According to PBEsol, Zn$_2$SeO in No. 115 (remark: doubtful) has a hole conductivity effective mass (directional harmonic mean) of 0.631 m_0.

According to r²SCAN, Sn3Cd4SeTe6 in C2/m (on the lattice of Sn3Ge4SeTe6) has a mean NN distance of 3.004 Å and a mean distance between the cadmium site and the 6 closest atoms of 3.053 Å.